Mn4NiAuN2 (space group P-6m2, hexagonal), Co atom occupying a Ni lattice site (Co_Ni), 1 in every 4 substituted by HSE → M_tot per cell 63.02 μ_B, largest local magnetic moment (spin contribution) 3.644 μ_B
Mg6AgAl (100) surface (space group I4/mmm, tetragonal), 4.5 Å thick by r²SCAN → surface energy 0.80 J/m^2
CaPtAl, (100)-oriented slab, thickness: approx. 7 Å by SOGGA → density of electronic states g(E) within roughly 0.2 eV on either side of the Fermi level 0.701 states/eV per atom
TiNb3C2N2 (space group I4/mmm, tetragonal), neutral C-on-N antisite (C_N), supercell of 32 atoms by rev-vdW-DF2 → density of electronic states g(E) within roughly 0.4 eV on either side of the Fermi level 0.396 states/eV per atom
Pd8SbTe2 (space group C2/m, monoclinic) by PET-OMat-S (machine-learned potential) → Hill shear modulus 22.65 GPa, Hill-averaged Young's modulus 63.89 GPa, ν_VRH 0.410, longitudinal sound speed in the polycrystalline material 3.747 km s⁻¹, polycrystalline shear wave velocity 1.461 km s⁻¹, θD from elastic constants 190.0 K
Mg2Sn2GeO8 (100) surface (space group C2/m, monoclinic), 5.0 Å thick by HSE → calculated smallest direct gap 4.676 eV
MnGe (manganese monogermanide) (space group P6/mmm, hexagonal), (10-10) surface plane, 15.9 Å thick by HISS (remark: doubtful) → work function 4.42 eV
ZrTaC2 (space group P3m1, trigonal), neutral C vacancy defect (Vac_C) (site 3 of 6), supercell of 36 atoms by GGA-PBEsol → density of electronic states g(E) within roughly 0.4 eV on either side of the Fermi level 0.236 states/eV per atom
CoPdNi3 (11-20) surface (space group R3m, rhombohedral), 7.6 Å thick by GGA-PBEsol → surface energy 2.29 J/m^2
Pt3TeS2Se3 (space group P3m1), neutral Pt vacancy (next to 3 Se and 3 Te), 36-atom cell, from the pure elements by PET-MAD-S 1.6 (machine-learned potential) (remark: doubtful: it includes the strain energy of another functional's geometry) → ΔEf 2.75 eV
DyAl3, (111)-oriented slab, around 7 angstroms thick, outermost dysprosium swapped out for lanthanum by GGA-PBEsol → mean nearest-neighbour distance 2.837 angstrom, thickness between the outermost atoms 5.595 angstrom, nearest-neighbour distance from a substitution site to the rest of the slab 3.016 angstrom
Ba2NiO4 (space group I4/mmm, tetragonal), neutral Ba self-interstitial (Ba_i), 35-atom host supercell, chemical potentials taken from the elemental phases by HSE (remark: doubtful: it includes the strain energy of another functional's geometry) → ΔEf -0.30 eV
ordered Ga0.2Al0.8N (space group I-4, tetragonal) by PET-OMat-S+D3(BJ) (machine-learned potential) → Hill shear modulus 121.9 GPa, Hill-averaged Young's modulus 302.6 GPa, elastic tensor component C11 327.1 GPa, elastic tensor component C12 110.2 GPa, elastic tensor component C13 147.1 GPa, elastic tensor component C33 291.5 GPa
CaScSb (space group I4/mmm, tetragonal), neutral Sc vacancy defect (Vac_Sc), 30-atom host supercell, chemical potentials taken from the elemental phases by PET-MAD-S 1.6 (machine-learned potential) → ΔEf 0.71 eV
Al5GaN2P3As (space group Cm) by GGA-PBEsol → enthalpy of formation -0.57 eV/atom
Mn8N, (111)-oriented slab, around 8 angstroms thick, outermost manganese swapped out for iron by HSE → magnetic moment per atom 2.70 μB/atom